(110) intermetallic Ni3ZnAl2 surface (space group P4/mmm), 6.1 Å thick film by HISS => DOS near EF (about ±0.2 eV) 0.270 states/eV per atom
(110) intermetallic TiAgZnIn surface (space group P4mm), 6.3 Å thick film by DFT (PBEsol) => DOS near EF (about ±0.2 eV) 0.870 states/eV per atom
PbO2 (lead dioxide) (space group Pnma), (100) slab, 16.3 Å thick film by DFT (r2SCAN) => surface formation energy 0.6 J m-2
(100) intermetallic Ca2Pd2Cu surface (space group Immm), 8.5 Å thick film by HISS => calculated band gap Eg 0.0 eV